Computed values

r²SCAN predicts that a (010) slab of rammelsbergite (NiAs₂) in Pnnm, orthorhombic (14.4 Å thick) has a WF of 5.0 eV.
GGA-PBEsol gives a (110) film of PtAgCuZn (about 9 Å thick (on the ordered crystal's own axes), with Cd for the outermost Ag) a WF of 4.7 eV.
GGA-PBE predicts that the (001) surface of B20 MnSi in P213 (9.1 Å film) has a WF of 4.3 eV.
r²SCAN predicts that a (001) slab of RhSn in P2₁3, cubic (10.2 Å thick) has a WF of 4.4 eV.
GGA-PBE predicts that a (100) slab of WPtNi in Imm2, orthorhombic (4.1 Å thick) has a WF of 4.4 eV.
GGA-PBEsol predicts that a (101̄0) slab of anti-NiAs-type NbN (7.7 Å thick) has a WF of 3.7 eV. As measured, NbN (phase not stated) has a work function of 3.92 eV.
GGA-PBEsol predicts that a (110) slab of Ru₂CoNi in Pmmm, orthorhombic (8.4 Å thick) has a WF of 5.2 eV.
GGA-PBEsol gives a (0001) slab of Co₂AlSi₂ in P3̄m1, trigonal (9.3 Å thick) a WF of 4.9 eV.